GGA-PBEsol gives PtI₂Br (C2/c) (remark: doubtful: it relaxed to a cell whose proportions differ from the given one's by over 8%) a calculated smallest direct gap of 0.209 eV. RPA@r2SCAN predicts that ordered Sn₀.₅Si₀.₅O₂ (F4̄3m) has an energy of formation of -2.18 eV per atom. HSEsol+SOC gives SnTiMoS6 (P3m1) a density of states within about 0.2 eV of the Fermi level of 0.143 states/eV per atom. GGA-PBEsol gives CuGeF₄ (C2/c) (in the MnGeF₄ lattice) a net moment of 0.17 μB per atom. rev-vdW-DF2 gives ordered SnW₀.₅Mo₀.₅Se₄ (P3m1) a volume of 22.8 Å³ per atom. r²SCAN predicts that MoCr₅AlGa (Pmm2) (biaxially strained by -2.4% in the (001) plane) has a longest distance from Al to its first shell of neighbours of 2.665 Å and a strain normal to the (001) plane of 1.640 %. PET-OMat-S (machine-learned potential) predicts that La₂Ir₃CuAl₄ (P4̄m2) has a shear modulus (Hill average) of 12.03 GPa, a Young's modulus (Hill average) of 34.84 GPa, an elastic constant C11 of 140.6 GPa, an elastic constant C12 of 84.25 GPa, an elastic constant C13 of 108.3 GPa and an elastic constant C33 of 141.1 GPa. LDA gives ordered GeSe₀.₂₅Te₀.₇₅ (Pmc2₁) (biaxially strained by +3% in the (001) plane) a calculated smallest direct gap of 0.447 eV. HSE gives BeCu₂GeS₄ (I4̄) (biaxially strained by -1% in the (001) plane) a volume of 17.1 Å³ per atom. When KO4Cl (Pnma) is measured, the formation enthalpy is -0.7476 eV/atom (298.15 K). MACE-MPA-0 (machine-learned potential) predicts that KO₄Cl (P4₂/nmc) has an energy of formation of -0.82 eV per atom. rVV10 predicts that PdSnSe₄ (P2₁/c) has a volume of 25.2 Å³ per atom. r2SCAN+D3(BJ) predicts that GaAs₅Se₆Te₃ (P3m1) (biaxially strained by -1.5% in the (0001) plane) has a lattice constant a of 3.800 Å, a lattice constant c of 28.70 Å, a density of 6.019 g/cm³, a mean distance to the nearest neighbour of 2.668 Å, a shortest distance from Te to its first shell of neighbours of 2.918 Å and a longest distance from Te to its first shell of neighbours of 2.933 Å.